Simulation summary

Within RPBE ΔSCF on r2SCAN+rVV10 geometries, a surface Mo atom (bonded to 10 Mo, and to Ni and C of the adsorbate; 0.1 Å above the adsorbate-free surface's top heavy atom) beside reacted NiCp2 (split into C10H9Ni (on Mo) and H (on Mo)) on adsorbate-free Mo(110) (coverage 0.89 per nm²) (remark: its lab check passed, but had no case like this; other products may be lower) is found to have a Mo 3d5/2 binding energy (referenced to the Fermi level, calibrated to one measured line) of 227.83 eV and an EB(Mo 3d5/2) − EB(substrate Mo 3d5/2) of -0.07 eV.